Calculated properties

DFT-r2SCAN run on Be8ReMo3 in #156 finished: absorption of a small sphere in water (400 to 700 nm) = 10 μm²/μm³, absorption of a small sphere in water (700 to 1350 nm) = 3.9 μm²/μm³
DFT-r2SCAN run on V2CuS4 in #227 finished: absorption of a small sphere in water (400 to 700 nm) = 12 μm²/μm³, absorption of a small sphere in water (700 to 1350 nm) = 6.9 μm²/μm³
r2SCAN+rVV10 run on BiSn2Sc6Te3 in #12 finished: absorption of a small sphere in water (400 to 700 nm) = 15 μm²/μm³, absorption of a small sphere in water (700 to 1350 nm) = 5.6 μm²/μm³
DFT-r2SCAN run on Pt6MoNb in #25 finished: absorption of a small sphere in water (400 to 700 nm) = 7.2 μm²/μm³, absorption of a small sphere in water (700 to 1350 nm) = 3.0 μm²/μm³
DFT-r2SCAN run on Al3Mo4Sc2C3 in #63 finished: absorption of a small sphere in water (400 to 700 nm) = 16 μm²/μm³, absorption of a small sphere in water (700 to 1350 nm) = 5.3 μm²/μm³
DFT-r2SCAN run on ScZr4Pd5 in P4/mmm finished: absorption of a small sphere in water (400 to 700 nm) = 30 μm²/μm³, absorption of a small sphere in water (700 to 1350 nm) = 4.1 μm²/μm³
DFT-r2SCAN run on Zn16MgY2 in #160 finished: absorption of a small sphere in water (400 to 700 nm) = 8.8 μm²/μm³, absorption of a small sphere in water (700 to 1350 nm) = 4.1 μm²/μm³
DFT-r2SCAN run on AuRh2Sc6 in #71 finished: absorption of a small sphere in water (400 to 700 nm) = 18 μm²/μm³, absorption of a small sphere in water (700 to 1350 nm) = 4.9 μm²/μm³